Task: estimate the DFT-HSE06 result for BaSr2Co3O6 (C2).
Answer: maximum site-projected spin moment 2.345 Bohr magnetons

Task: estimate the optB88-vdW result for W2MoC3Si3 (I4mm) (remark: doubtful: it includes the strain energy of another functional's geometry).
Answer: formation energy per atom 0.41 eV/atom

Task: estimate the HSE03 result for In2GeSiO7 (Cm).
Answer: calculated energy band gap 4.02 eV

Q: What does DFT-PBEsol give for ZnSnO3 (C2/m) (-1% uniaxial strain along [010]) (remark: doubtful)?
A: The harmonic mean of the directional hole effective masses is 2.829 m₀.

Q: What does DFT-PBEsol give for TaTiRu2 (P4/mmm)?
A: The mean Fermi velocity ⟨v_F⟩ is 3.405 10⁵ m/s.

Task: estimate the LDA (VWN) result for a sheet of HfMoS4.
Answer: DOS within ~0.2 eV of E_F 0.515 states/eV per atom

Task: estimate the PBE+D3(BJ) result for VMoS2Se2 (P3m1) (+1.5% biaxial strain in the (0001) plane) (remark: doubtful: the average over energy may be far from the value at the Fermi level itself, and can even change the other way).
Answer: DOS within ~0.2 eV of E_F 0.292 states/eV per atom

Task: estimate the revPBE+D3(BJ) result for a sheet of PbZnTe2 (+0.5% biaxial strain in its plane) (remark: doubtful).
Answer: E_vac − E_VBM 5.30 eV

Q: What does PET-OMAD-S (machine-learned potential) give for a sheet of AlN?
A: The average in-plane Young's modulus of the sheet is 104.6 N/m.

Task: estimate the DFT-r2SCAN result for ordered YSc1.5AlIn0.5N4 (Pmm2) (+3.6% shear strain between [100] and [010]).
Answer: harmonic mean of the directional hole effective masses 0.450 m₀, elastic strain energy 7.308 meV atom⁻¹ and shearing stress (τ) 5.558 GPa

Q: What does PET-MAD-S 1.6 (machine-learned potential) give for Mg3Al2N4 (C2/c) (-1.5% uniaxial strain along [001])?
A: The elastic strain energy is 1.177 meV atom⁻¹ and the uniaxial stress (tension positive) is -2.226 GPa.

Q: What does revTPSS give for Co2InNi (Cmmm) (on the lattice of Co2PdNi)?
A: The magnetization M is 0.75 μB per atom.